{"compound": "Ni₂Fe₇", "space_group": "P3̄m1", "system": "+3.6% biaxial strain in (0001), no Poisson relaxation", "method": "rVV10", "DOS near EF (about ±0.2 eV) [states/eV per atom]": 1.109, "spin polarization around the Fermi energy [%]": -68.61, "largest single-site spin moment (m_max) [Bohr magnetons]": 2.783, "magnetocrystalline anisotropy energy (positive for an easy axis) [meV per atom]": -0.021, "MAE density (easy axis if positive) [MJ/m³]": -0.265, "orbital contribution to the magnetic moment of the most magnetic element [Bohr magnetons]": 0.064}
{"compound": "GaInAsSb", "space_group": "Pmmn", "system": "lattice fixed to that of InAlAsSb", "method": "r2SCAN meta-GGA", "remark": "doubtful", "DOS near EF (about ±0.2 eV) [states/eV per atom]": 0.374}